With r²SCAN, we obtain for an In atom (bonded to 5 O; 3.82 Å from the defect) at interstitial H (charge +1; as a hydroxyl; nearest metals In at 2.5 Å, In at 2.7 Å, In at 2.7 Å, Ga at 2.7 Å and Ga at 2.8 Å) in glassy InGaZnO4 (remark: such values missed their lab check, which had only other elements; a learned potential made the glass) a ¹¹⁵In NQCC (C_Q) of 247 MHz and a η_Q of 0.50.